First-principles data

MACE-MPA-0 (machine-learned potential) gives mercury zinc selenide (Hg3ZnSe4) (space group R3m, no. 160) (+2% biaxial strain in the (11-20) plane, other dimensions held) an elastic strain energy of 6.971 meV atom⁻¹ and a mean in-plane stress σ_∥ (positive = tensile) of 1.849 GPa.
DFT (PBEsol) predicts that AsRhSe (space group Pca21, no. 29) (on the lattice of RhAsS) has a calculated minimum direct band gap of 1.479 eV.
SevenNet-0 (machine-learned potential) gives Ba2SrIn2O6 (space group C2/m) a min. optical phonon freq. at Γ (imag. as negative) of -73.54 cm^-1.
r2SCANh predicts that hexagonal diamond Si (+1.5% shear strain between [1-100] and [0001]) has a calculated minimum direct band gap of 1.825 eV, an elastic strain energy of 0.777 meV atom⁻¹ and a shearing stress of 0.826 GPa. As measured, unstrained Si (phase not stated) has a smallest direct gap of 3.4 eV (4 K).
AM05 gives YTiIr2Al (space group I-4m2) a ΔE_f of -0.81 eV/atom.
MACE-MPA-0 (machine-learned potential) gives As2GeIn2Sn (space group P1, no. 1) a volume per atom of 26.4 Å3/atom.
r2SCAN meta-GGA predicts that Al6NP5 (space group P3m1, no. 156) has a density of 2.438 g/cm3, an average nearest-neighbor distance of 2.247 Å, a lattice constant a of 3.755 Å, a unit-cell parameter c of 18.45 Å and an avg. 1NN shell distance (Al site) of 2.300 Å.
r2SCAN meta-GGA predicts that Ga4BP5 (space group I-4) has a volume per atom of 18.2 Å3/atom.
r2SCAN meta-GGA predicts that GeMgO3 (space group C2/m, no. 12) has an average electron effective mass of 0.37 m_e.
HSE06 hybrid DFT predicts that the Ti-Ir-In compound TiIr2In (space group P4/mmm, no. 123) has a N(E) within ~0.2 eV of E_F of 0.297 states/eV per atom and an average band velocity magnitude at E_F of 6.206 10⁵ m/s.
ωB97X gives Cs4SSe (space group R-3m, no. 166) a calculated minimum direct band gap of 6.881 eV.
r2SCAN meta-GGA predicts that Al2AsIn2Sb3 (space group P-4m2, no. 115) has an average electron effective mass of 0.06 m_e.
AM05 gives the Ni-Au-Ag compound Ni2AuAg (space group Fm-3m, no. 225) a min. optical phonon freq. at Γ (imag. as negative) of 138.4 cm^-1.
HSE06 hybrid DFT predicts that fcc Pt (+2% uniaxial strain along [111]) has a N(E) within ~0.2 eV of E_F of 1.343 states/eV per atom and an average band velocity magnitude at E_F of 5.251 10⁵ m/s.
r2SCAN meta-GGA gives the Pt-Au compound Pt3Au2 (space group P-3m1, no. 164) (+1% biaxial strain in the (11-20) plane) a lattice constant a of 2.808 Å, a unit-cell parameter c of 12.05 Å, a density of 19.95 g/cm3, an average nearest-neighbor distance of 2.767 Å, a minimum distance from Pt to its nearest neighbors of 2.767 Å and a longest Pt bond length in the first coordination shell of 2.919 Å.
r2SCAN meta-GGA gives strontium magnesium zinc germanide (SrMgZn2Ge2) (space group P-3m1, no. 164) (remark: without LO-TO splitting) an ω_max(Γ) of 228 cm^-1.
HSE06 hybrid DFT predicts that Al5GaN5P (space group P3m1, no. 156) (+3% biaxial strain in the (0001) plane) has a N(E) within ~0.4 eV of E_F of 0.016 states/eV per atom.
HSE06 hybrid DFT gives the Ca-Zn-Al compound CaZnAl6 (space group P4/mmm, no. 123) a ΔE_f of -0.09 eV/atom.
DFT-LDA gives As4Ir4Se3Te (space group R3, no. 146) (remark: doubtful: it includes the strain energy of another functional's geometry) an alloy formation enthalpy from the P213 parent compounds IrAsTe and IrAsSe of 21.51 meV atom⁻¹.
rVV10 gives Ge2SSe3 (space group P-3m1, no. 164) a lattice constant a of 7.283 Å, a unit-cell parameter c of 5.989 Å, a density of 5.001 g/cm3, an average nearest-neighbor distance of 2.572 Å and an average distance from S to its 3 nearest neighbors of 2.514 Å.
rVV10 gives MoS2Se6Ti2W (space group Pmm2, no. 25) (+2% biaxial strain in the (010) plane) a N(E) within ~0.4 eV of E_F of 0.605 states/eV per atom, an elastic strain energy of 8.897 meV atom⁻¹ and a mean in-plane stress σ_∥ (positive = tensile) of 3.257 GPa.
HSE06 hybrid DFT predicts that FMg2N (space group I41/amd, no. 141) (at 20 GPa) has a calculated minimum direct band gap of 4.301 eV.
r2SCAN meta-GGA predicts that strontium telluride (Sr4Te3) (space group R-3m, no. 166) has a min. optical phonon freq. at Γ (imag. as negative) of 37.83 cm^-1.
r2SCAN meta-GGA predicts that AlAs4B2Ga (space group Cm, no. 8) has a calculated band gap of 0.93 eV.
DFT (PBEsol) predicts that AlAsGa3N3 (space group Cm, no. 8) (on the lattice of AlGa3N3P) has a calculated band gap of 0.00 eV.
HSE06 hybrid DFT gives lithium copper chloride (Li3CuCl4) (space group I-42m, no. 121) a calculated band gap of 4.58 eV.
r2SCAN+SOC predicts that Ge5Pb2Sn (space group R3m, no. 160) has a N(E) within ~0.2 eV of E_F of 0.297 states/eV per atom.
EV93 gives BHfNaO4 (space group I-4, no. 82) an average electron effective mass of 0.61 m_e.
PET-OMat-S (machine-learned potential) gives Ag2GeSSe2 (space group Cmc21, no. 36) (remark: without LO-TO splitting) an ω_max(Γ) of 310 cm^-1.
MS1 gives the Zr-Ta-Rh compound Zr2TaRh (space group P4/mmm, no. 123) a calculated band gap of 0.00 eV.
GFN1-xTB (tight binding) predicts that beryllium copper bromide (BeCu2Br4) (space group I-42m, no. 121) has a volume per atom of 25.4 Å3/atom.
DFT (PBEsol) predicts that Hf3GeO8 (space group C2/m) has a min. optical phonon freq. at Γ (imag. as negative) of 65.00 cm^-1, a lattice thermal conductivity at 300 K, averaged over x, y and z of 8.675 W m⁻¹ K⁻¹ and a κ_l,avg (300 K, no isotope scattering) of 8.712 W m⁻¹ K⁻¹.